Computed values

CdHg4Se3Te2 in Imm2
functional: PET-OMat-S (machine-learned potential)
cell volume per atom: 33.1 A^3/atom

SrLaAgSe3 (100) surface in P21/m, #11, 15.3 Å slab
functional: HSE06 hybrid DFT
ionisation energy: 5.79 eV

ScTi7Ni4 in Cm, #8, distant pair
functional: PET-OMAD-S (machine-learned potential)
defect–defect interaction energy (negative if attractive): -0.427 eV

Ca2RuGa3 in P63/mmc
functional: PET-OMAD-S (machine-learned potential)
elastic tensor component C44: 49.98 GPa
isotropic Poisson ratio (VRH): 0.258
longitudinal wave velocity of the polycrystalline aggregate: 4.593 km s⁻¹
S-wave velocity of the polycrystalline material: 2.622 km s⁻¹
Debye temperature from elastic wave velocities: 326.9 K

Nb4AlC2P in P-6m2
functional: r2SCAN meta-GGA
density of states within about 0.2 eV of the Fermi energy: 0.372 states/eV per atom

ZrInAl2 (100) surface in I-4m2, #119, 4.0 Å slab
functional: r2SCAN meta-GGA
surface energy σ: 1.53 J/m2

Ti4CrGe3 (101) surface in I4/mcm, #140, 4.4 Å slab
functional: GGA-PBEsol
workfunction: 3.93 eV

WMo4S4Se6, As_S (site 4 of 4) in a sheet, with 25% arsenic
functional: WC
computed max. energy gap near E_F: 1.023 eV
computed occupied-unoccupied gap: 0.000 eV

Cr2B, (010) film, about 7 Å thick, with Mn for the outermost Cr
functional: r2SCAN meta-GGA
remark: doubtful
density of states within about 0.2 eV of the Fermi energy: 0.727 states/eV per atom
spin polarisation of the electronic states near the Fermi level: 14.05 %
largest single-site spin moment (m_max): 3.288 μ_B

ordered Ta0.5Nb0.5 in Fd-3m, #227, Hf_Nb, 1/16 substitution
functional: rev-vdW-DF2
density of states within about 0.4 eV of the Fermi energy: 1.416 states/eV per atom

In5GaAs5Sb in Cm, #8
functional: r2SCAN meta-GGA
cell parameter a: 16.04 angstrom
unit-cell parameter b: 4.312 angstrom
c lattice constant: 10.28 angstrom

PdAu2Sn6 (100) surface in C2/m, #12, 5.0 Å slab
functional: vdW-DF-cx
density of states within about 0.2 eV of the Fermi energy: 0.489 states/eV per atom

In8P3AsSb4 in Pm, #6, As_Sb^0 (site 1 of 4), 32-atom cell, chemical potentials of the pure elements
functional: r2SCAN meta-GGA
ΔE_f: -0.37 eV

Mo3ReS6Te2 in Pmm2, #25
functional: PBEsol+DMFT
largest persistent d-electron local moment in the paramagnet: 0.081 μ_B
largest equal-time local magnetic moment of any d shell: 1.751 μ_B

KLa2TaO6 in R3, #146, V_O^0 (3-fold site), 30-atom simulation cell
functional: TPSSh
remark: doubtful: the cells may differ in a second way, such as a distortion that only some of them made, so their differences needn't come from the stated change
computed max. energy gap near E_F: 3.088 eV
computed occupied-unoccupied gap: 0.897 eV

Zr2VPdN in P4/mmm, #123
functional: r2SCAN meta-GGA
remark: doubtful: the cells may be in different spin or electronic states, so their differences needn't come from the stated change
cell parameter a: 4.508 angstrom
c lattice constant: 3.819 angstrom